Simulation summary

[r²SCAN+rVV10] AuHgNa2SbTe [P-6m2]: net magnetic moment = 0.00 μB per atom
[DFT-r2SCAN] YbScAlSi2 [P42/mnm]: formation energy = -0.69 eV per atom
[r²SCAN+rVV10] GeSe3 [Cmce]: density = 4.51 g/cm³, energy above competing phases = 66 meV/atom, cohesive energy = 3.20 eV/atom [observed: GeSe3 (amorphous): density 4.355 g/cm³ (293 K)]
[DFT-r2SCAN] C3MoTi2 [Pnma]: net magnetic moment = 0.00 μB per atom
[r²SCAN+rVV10] BeSb2Si2 [I4_1/amd]: density = 4.40 g/cm³, energy above competing phases = 46 meV/atom, cohesive energy = 3.78 eV/atom
[HSE06+D3] FeSe3Sn [C222]: formation energy = -0.53 eV per atom
[r²SCAN+rVV10] Mn3SSe2 [Cmcm]: density = 5.30 g/cm³, energy above competing phases = 6 meV/atom, cohesive energy = 4.13 eV/atom
[DFT-r2SCAN] BiLaNi [P6_3/mmc]: density = 8.99 g/cm³, cohesive energy = 4.32 eV/atom, states at Fermi level = 0.295 per eV per atom